Calculated properties

Q: What does r²SCAN+rVV10 give for HBr adsorbed on bare Ni(100) (coverage 1.04 per nm², intact) (remark: at best metastable, as a reacted form is lower in r2SCAN+rVV10)?
A: The deformation energy of the substrate is 0.05 eV, the distortion energy of the adsorbate, E_dist,ads is 0.01 eV, the ΔE_int of the deformed adsorbate and slab is -0.62 eV, the non-local dispersion part of the adsorption energy is -0.20 eV, the change in zero-point vibrational energy on adsorption is 0.01 eV and the highest-frequency harmonic mode of the adsorbate is 2354 cm-1.

Q: What does r²SCAN+rVV10 give for the SiHCl₃ adsorption complex on clean Al(111) (adsorbed without dissociation, 0.91/nm²) (remark: partly dissociated, with a bond stretched by over 18%; at best metastable, as a reacted form is lower in r2SCAN+rVV10)?
A: The deformation energy of the substrate is 0.17 eV, the distortion energy of the adsorbate, E_dist,ads is 4.17 eV, the ΔE_int of the deformed adsorbate and slab is -5.03 eV, the non-local dispersion part of the adsorption energy is -0.33 eV, the change in zero-point vibrational energy on adsorption is -0.03 eV and the highest-frequency harmonic mode of the adsorbate is 2190 cm-1.

Q: What does r²SCAN+rVV10 give for CF₂ on the bare dimer-reconstructed (100) surface of diamond, (2×1) with symmetric dimers (adsorbed without dissociation, 0.99/nm²) (remark: a lower magnetic state wasn't used)?
A: The deformation energy of the substrate is 1.05 eV, the distortion energy of the adsorbate, E_dist,ads is 0.07 eV, the ΔE_int of the deformed adsorbate and slab is -4.87 eV, the non-local dispersion part of the adsorption energy is -0.21 eV, the change in zero-point vibrational energy on adsorption is 0.14 eV and the highest-frequency harmonic mode of the adsorbate is 1351 cm-1.

Q: What does r²SCAN+rVV10 give for tBuOH adsorbed on bare monoclinic ZrO2(-111) (adsorbed without dissociation, 0.75/nm²) (remark: at best metastable, as a reacted form is lower in r2SCAN+rVV10)?
A: The deformation energy of the substrate is 0.45 eV, the distortion energy of the adsorbate, E_dist,ads is 0.16 eV, the ΔE_int of the deformed adsorbate and slab is -2.20 eV and the non-local dispersion part of the adsorption energy is -0.40 eV.

Q: What does r²SCAN+rVV10 give for GeH4 adsorbed on amorphous HfO2 with 6.7 F per nm² (coverage 0.84 per nm², intact) (remark: one small patch, and a learned potential made the glass; the surface is metastable, as it has a lower form)?
A: The deformation energy of the substrate is 0.02 eV, the distortion energy of the adsorbate, E_dist,ads is 0.01 eV, the ΔE_int of the deformed adsorbate and slab is -0.52 eV, the non-local dispersion part of the adsorption energy is -0.25 eV, the change in zero-point vibrational energy on adsorption is 0.04 eV and the highest-frequency harmonic mode of the adsorbate is 2196 cm-1.

Q: What does r²SCAN+rVV10 give for CO₂ adsorbed on Si(111)-(1×1)-Cl with monolayer Cl termination of the top Si atoms (adsorbed without dissociation, 0.87/nm²)?
A: The deformation energy of the substrate is 0.00 eV, the distortion energy of the adsorbate, E_dist,ads is 0.00 eV, the ΔE_int of the deformed adsorbate and slab is -0.15 eV, the non-local dispersion part of the adsorption energy is -0.10 eV, the change in zero-point vibrational energy on adsorption is 0.01 eV and the highest-frequency harmonic mode of the adsorbate is 2407 cm-1.

Task: estimate the r²SCAN+rVV10 result for Hf(NEtMe)4 adsorbed on α-cristobalite SiO2(101) with 4.9 F per nm² (adsorbed without dissociation, 0.61/nm²).
Answer: deformation energy of the substrate 3.15 eV, distortion energy of the adsorbate, E_dist,ads 1.18 eV, ΔE_int of the deformed adsorbate and slab -5.23 eV and non-local dispersion part of the adsorption energy -0.82 eV

Task: estimate the r²SCAN+rVV10 result for RuO₄ adsorbate on a bare β-Ga₂O₃(010) slab (adsorbed without dissociation, 0.73/nm²) (remark: the gap nearly closes, so it's sensitive to the cell and method; the surface is metastable, as it has a lower form).
Answer: deformation energy of the substrate 0.83 eV, distortion energy of the adsorbate, E_dist,ads 1.20 eV, ΔE_int of the deformed adsorbate and slab -3.94 eV, non-local dispersion part of the adsorption energy -0.34 eV, change in zero-point vibrational energy on adsorption 0.02 eV and highest-frequency harmonic mode of the adsorbate 959 cm-1

Q: What does r²SCAN+rVV10 give for trisilylamine adsorbed on bare wurtzite ZnO(10-10) (adsorbed without dissociation, 0.75/nm²) (remark: at best metastable, as a reacted form is lower in r2SCAN+rVV10)?
A: The deformation energy of the substrate is 0.15 eV, the distortion energy of the adsorbate, E_dist,ads is 0.25 eV, the ΔE_int of the deformed adsorbate and slab is -1.72 eV and the non-local dispersion part of the adsorption energy is -0.49 eV.

Q: What does r²SCAN+rVV10 give for ZrCp(NMe2)3 adsorbed on hydroxylated bixbyite In2O3(111), with 3.4 bridging OH per nm² (adsorbed without dissociation, 0.56/nm²) (remark: a bond of the surface opens)?
A: The deformation energy of the substrate is 1.81 eV, the distortion energy of the adsorbate, E_dist,ads is 1.82 eV, the ΔE_int of the deformed adsorbate and slab is -5.39 eV and the non-local dispersion part of the adsorption energy is -1.05 eV.

Q: What does r²SCAN+rVV10 give for C2H5OH adsorbed on bare Nb(110) (adsorbed without dissociation, 0.81/nm²) (remark: at best metastable, as a reacted form is lower in r2SCAN+rVV10)?
A: The deformation energy of the substrate is 0.09 eV, the distortion energy of the adsorbate, E_dist,ads is 0.07 eV, the ΔE_int of the deformed adsorbate and slab is -1.32 eV and the non-local dispersion part of the adsorption energy is -0.29 eV.

Q: What does r²SCAN+rVV10 give for O₃ adsorbate on a clean GaSb(110) substrate (adsorbed without dissociation, 0.63/nm²) (remark: at best metastable, as a reacted form is lower in r2SCAN+rVV10; a bond of the surface opens)?
A: The deformation energy of the substrate is 2.62 eV, the distortion energy of the adsorbate, E_dist,ads is 1.67 eV, the ΔE_int of the deformed adsorbate and slab is -6.88 eV, the non-local dispersion part of the adsorption energy is -0.21 eV, the change in zero-point vibrational energy on adsorption is 0.01 eV and the highest-frequency harmonic mode of the adsorbate is 776 cm-1.

Q: What does r²SCAN+rVV10 give for enol-form hfacH on a clean GaAs(110) surface (adsorbed without dissociation, 0.74/nm²)?
A: The deformation energy of the substrate is 0.75 eV, the distortion energy of the adsorbate, E_dist,ads is 4.19 eV, the ΔE_int of the deformed adsorbate and slab is -5.94 eV and the non-local dispersion part of the adsorption energy is -0.50 eV.

Q: What does r²SCAN+rVV10 give for CoCp2 adsorbed on bare Ir(111) (adsorbed without dissociation, 0.98/nm²) (remark: partly dissociated, with a bond stretched by over 18%)?
A: The deformation energy of the substrate is 0.38 eV, the distortion energy of the adsorbate, E_dist,ads is 5.12 eV and the ΔE_int of the deformed adsorbate and slab is -8.31 eV.

Q: What does r²SCAN+rVV10 give for ZrCl₄ on H-covered Co(0001) (θ_H = 1 ML, fcc hollows) (adsorbed without dissociation, 1.19/nm²)?
A: The deformation energy of the substrate is 0.00 eV, the distortion energy of the adsorbate, E_dist,ads is 0.01 eV, the ΔE_int of the deformed adsorbate and slab is -0.49 eV, the non-local dispersion part of the adsorption energy is -0.39 eV, the change in zero-point vibrational energy on adsorption is 0.01 eV and the highest-frequency harmonic mode of the adsorbate is 425 cm-1.

Q: What does r²SCAN+rVV10 give for SiMe2(NMe2)2 adsorbed on a free monolayer of WS2 (adsorbed without dissociation, 0.72/nm²)?
A: The deformation energy of the substrate is 0.00 eV, the distortion energy of the adsorbate, E_dist,ads is 0.08 eV, the ΔE_int of the deformed adsorbate and slab is -0.61 eV and the non-local dispersion part of the adsorption energy is -0.47 eV.